First-principles data

According to optB86b-vdW+U, Cs2CuAuCl2Br4 (space group I4/mmm) has a calculated energy gap of 1.07 eV. At the r²SCAN level, the neutral point defect Vac(Au) in AuZr4N3 (space group P63/mmc, No. 194) (48-atom host supercell) shows a N(E) within ~0.4 eV of E$_F$ of 0.408 states/eV per atom. According to r2SCAN+rVV10, vanadium-site Li in kagome-staircase Ni$_3$V$_2$O$_8$ (substitution level 1/4) has a substitutional energy of 7.29 eV. According to PBEsol, monoclinic intermetallic Y$_8$IrZn$_2$(1 0 0) surface (space group C2/m) (8.4 Å thick layer) has a calculated energy gap of 0.00 eV. At the r²SCAN level, hexagonal intermetallic ScSn$_3$ (space group P6$_3$/mmc) shows an average volume per atom of 24.6 A^3/atom. At the PBEsol level, monoclinic NaLi$_3$PtO$_4$ (sodium lithium platinum oxide) (space group Cm) shows an average volume per atom of 11.3 A^3/atom. At the AM05 level, Y8Al (space group I4/mmm) shows a N(E) within ~0.2 eV of E$_F$ of 1.606 states/eV per atom. According to PBEsol, tetragonal Rb(0 0 1) surface (space group I4/mmm) (10.7 Å thick layer) has a workfunction of 2.17 eV. Measurements on Rb (Im-3m) find a work function of 2.13 eV (approximate, photoelectric threshold). According to PBEsol, Nb2C (space group P-3m1) (remark: doubtful) has a Fermi velocity averaged over the Fermi surface of 2.759 10⁵ m/s. At the MACE-MPA-0 (machine-learned potential) level, Cd2MgO3 (space group Cmc21) shows an average volume per atom of 15.2 A^3/atom. At the r2SCAN+D3(BJ) level, a neutral Zn vacancy defect in monoclinic Cu$_2$ZnSnO$_4$ (copper zinc tin oxide) (space group C2/m) (supercell of 32 atoms) shows a net spin magnetic moment per cell of 2 μ_B and a maximum atom-resolved spin moment of 0.234 μ_B. According to r²SCAN, Cs2TlMnCl6 (space group Fm-3m) has a N(E) within ~0.4 eV of E$_F$ of 0.164 states/eV per atom, a spin polarization near the Fermi level of 95.95 % and a maximum atom-resolved spin moment of 4.050 μ_B. According to PBEsol, monoclinic intermetallic Fe$_2$Pt$_2$Pd$_5$ (space group C2/m) has a bulk modulus of 214 GPa. According to HSE06, monoclinic Si$_5$CGe$_4$(0 1 0) surface (space group Cm) (7.5 Å thick layer) (remark: doubtful) has a calculated minimum direct band gap of 0.518 eV. At the PET-OMat-S (machine-learned potential) level, a neutral Pt-on-In antisite in Pt6AuIn (space group P4/mmm) (32-atom cell, from the pure elements) shows a ΔE$_f$ of 1.36 eV. At the HSE06 level, neutral interstitial Ca in tetragonal intermetallic Sr$_2$CaAu$_4$Ga$_3$ (space group P-4m2) (30-atom supercell, referenced to the pure elements) (remark: doubtful: it includes the strain energy of another functional's geometry) shows a ΔE$_f$ of 0.97 eV. At the PBEsol level, orthorhombic CdGePAs (space group I2$_1$2$_1$2$_1$) shows a bulk modulus of 67 GPa. At the LDA level, Se-site vanadium (site 2 of 2) in γ-GaSe (substitution level 1/14) (remark: doubtful: it includes the strain energy of another functional's geometry) shows a substitutional energy of 4.64 eV. At the LDA level, Ge-site Sb in hexagonal Ni$_5$Ge$_3$ (nickel germanide) (space group P6$_3$/mcm) (substitution level 1/12) (remark: doubtful: it includes the strain energy of another functional's geometry) shows a substitutional energy of 1.17 eV. At the vdW-DF3-opt1 level, the (0 1 0) surface of monoclinic Cs$_2$SnZn$_2$Te$_4$ (cesium tin zinc telluride) (space group C2/m) (9.0 Å thick layer) shows an E$_{vac}$ − E$_{VBM}$ of 4.13 eV. At the PBEsol level, tetragonal intermetallic Ta$_3$Au$_2$(0 0 1) surface (space group I4/mmm) (22.8 Å thick layer) shows a N(E) within ~0.2 eV of E$_F$ of 0.719 states/eV per atom. At the r2SCAN+rVV10 level, a neutral Cu-on-Mn antisite in MnCu2Ga (space group P4/mmm) (32-atom cell, from the pure elements) shows a ΔE$_f$ of 0.35 eV. According to r²SCAN, vanadium-site W (site 1 of 3) in trigonal intermetallic V$_5$Mo (space group P-3m1) (substitution level 1/30) has a N(E) within ~0.4 eV of E$_F$ of 1.309 states/eV per atom. According to r2SCAN+D3(BJ), Sc-site Zr in monoclinic intermetallic Mg$_9$LaSc$_2$ (space group C2/m) (substitution level 1/6) (remark: doubtful: it includes the strain energy of another functional's geometry) has a substitutional energy of 0.51 eV.